DFT results

crystal & symmetry & case & observed & theory & remark & result \\
\hline
vitreous Al2O3 & - & reaction Al-O + HBr → Al-Br + H-O of one molecule with one Al-O bond, for cleavage of one 1.77 Å bond selected for a low transition-state energy, where the attacked Al has 4 O neighbors and the departing O has 3 Al neighbors, with angles of 91° and 138° to the bond at that O & - & PBE0-D3(BJ) on r2SCAN+rVV10 geometries & a learned potential made the glass & computed gap of the cell at Γ (before the molecule comes) 6.23 eV \\
clean amorphous InGaZnO4 & - & surface O atom (bonded to Ga, and to Si of the adsorbate; 0.2 Å below the adsorbate-free surface's top heavy atom) beside reacted SiH3(NiPr2) (split into C6H16NSi (on Ga and O) and H (on Zn)), areal coverage of 0.86 per square nanometer & - & PBEsol ΔSCF on r2SCAN+rVV10 geometries & its lab check passed, but had no case like this; one small patch, and a learned potential made the glass; other products may be lower & core-level O 1s binding energy (from the vacuum level of the adsorbate-free surface, calibrated to one measured line) 537.21 eV; core-level O 1s binding-energy shift (relative to the substrate's own line) 1.12 eV \\
HfZrO4 & Pc & C_{O}–v_{O}, ordered alloy, ground-state structure in each charge state & - & DFT (r2SCAN) & not checked against measurements & lowest principal value of the elastic dipole (positive if it expands the crystal) (charge +2, Fermi level at the valence band top) 1.4 eV; middle principal value of the elastic dipole (positive if it expands the crystal) (charge +2, Fermi level at the valence band top) 5.5 eV; highest principal value of the elastic dipole (positive if it expands the crystal) (charge +2, Fermi level at the valence band top) 7.3 eV \\
gaseous MoO2Br & - & name: bromodioxomolybdenum & - & CCSD(T)//ωB97X-D3(BJ) & not checked against measurements; a ground state's spin is unsure & adiabatic electron affinity 2.49 eV; anion vertical detachment energy 2.72 eV \\
adsorbate-free In2O3(111) in the bixbyite structure & - & Cl atom (bonded to 3 In of the surface) of reacted MoO2Cl2 (split into ClMoO2 (on In and O) and Cl (on In)), areal coverage of 0.56 per square nanometer & - & r2SCAN ΔSCF on r2SCAN+rVV10 geometries & its lab check passed, but had no case like this; other products may be lower & core-level Cl 2p3/2 binding energy (from the vacuum level of the adsorbate-free surface, calibrated to one measured line) 204.31 eV \\
monoclinic HfO2 & P21/c & Mg on Hf's site next to a vacancy of O, charge -2, on the O site with 4 Hf at 2.14 to 2.25 Å, atom: Hf with 6 O at 2.07 to 2.22 Å, 2.1 Å from the defect & - & HSE06 ΔSCF on r2SCAN geometries & such values missed their lab check, which had only other elements; the frozen core may make Hf's shifts 10 to 20% too large & core-level Hf 4f binding-energy shift (relative to the perfect crystal) -1.23 eV \\
amorphous In-Zn-O (In:Zn = 1:2) containing one interstitial O2 molecule & - & vs. gas-phase O2, Fermi level set to the CB edge, site by a void, relaxed structure for q = 0: triplet O2, zero metal coordination on each O & - & HISS & a learned potential made the glass; not checked against measurements, and a related check on crystals missed; without dispersion; one site in one model & formation energy (charge 0) 1.16 eV; formation energy (charge -1) 0.24 eV; formation energy (charge -2) -0.90 eV \\
BaTiSe3 & P63/mmc & - & a = 7.054, c = 6.033 Å (2H-BaNiO3 type) & DFT (r2SCAN) & without dispersion, so weakly bound layers or chains may lie too far apart & lattice constant a 7.088 Å; lattice constant c 6.040 Å \\
Pt2Si & I4/mmm & off-center C on Si's site & - & PBEsol + defect scattering theory & not checked against measurements; may not be converged with the cell's size; spin-orbit coupling would change it & residual resistivity in the dilute limit (averaged over directions) 6.08 μΩ cm per at.% \\
N at the Σ3 (111)[1-10] symmetric tilt grain boundary of bcc Mo & - & one solute per 0.69 nm² of boundary area & - & DFT (r2SCAN) & not checked against measurements & free-surface segregation energy from an interstitial site in bulk Mo (negative if bound) (solute at its most stable site on either fracture surface) -2.21 eV \\
Al(110) surface carrying 4.4 adsorbed fluorine atoms per nm², with no termination before adsorption & - & reaction HF(g) → F(surface) + 1/2 H2(g), periodic surface cell, 0.90 nm² in area & - & rev-vdW-DF2//r2SCAN+rVV10 & r2SCAN+rVV10 missed its lab check; a rebuilt layer, which a real surface needn't reach & mean reaction energy (from zero up to this coverage) -1.80 eV \\
Si(001)-2×1 with all other surface sites capped by H & - & band of the symmetric Si-H stretch of SiH3 bonded to Si (2 modes per cell) at the reacting site after the step Si2H6(g) → SiH3* + SiH3* (at the two atoms of one dimer (bare Si and bare Si)), computational cell 2.4 nm² in area & - & DFT (PBEsol) & the product may have lower forms & harmonic wavenumber (intensity-weighted mean) 2127 cm-1 \\
B-substituted wurtzite AlN (16.7% cation-site substitution) & - & stress-free, Al40B8N48 SQS supercell, one configuration & - & r2SCAN+rVV10 & this method missed its lab check & electromechanical coupling kt² 3.7 % \\
amorphous SiO2 with 4.1 OH per nm² & - & reaction O-H* + MoOF4 → O-MoOF3* + HF at a full inhibitor layer of bis(dimethylamino)dimethylsilane (bound by SiMe2(NMe2)2 + H* → SiC4H12N* + C2H7N; 2.1 per nm²), 1.45 nm² cell, gas at 10 Pa & - & transition-state theory on optB88-vdW//r2SCAN+rVV10 & not checked against measurements; one patch of a glass that a learned potential made; the slab has a lower form; with estimated vibrations & Arrhenius activation energy of the reaction from the adsorbed state (400 °C) 1.23 eV; log10 of the rate constant of the reaction from the adsorbed state in s⁻¹ (400 °C) 4.1; log10 of the reverse rate constant in s⁻¹ (400 °C) 11.3; log10 of the reaction probability per collision (400 °C) -6.2 \\
Si/Ti-terminated (131) surface of C54-type TiSi2 containing one As-on-Ti point defect 4.6 Å deep & - & indexed with a < b < c & - & r2SCAN+rVV10 on rescaled rev-vdW-DF2 geometries & the same calculation in rev-vdW-DF2 missed its lab check on pure metals & substitution energy (As taken from gaseous AsH3 minus 3/2 H2, Ti returned to solid Ti) 3.72 eV \\
isolated system of one neutral boron atom and one neutral argon atom & - & lowest potential curve found, separated-atom asymptote set to zero & - & scalar-relativistic r2SCAN & not checked against measurements & interaction energy (0.7 Å apart) 114.2 eV; interaction energy (0.8 Å apart) 73.54 eV; interaction energy (0.9 Å apart) 46.23 eV; interaction energy (1 Å apart) 28.95 eV; interaction energy (1.1 Å apart) 18.29 eV; interaction energy (1.2 Å apart) 11.76 eV \\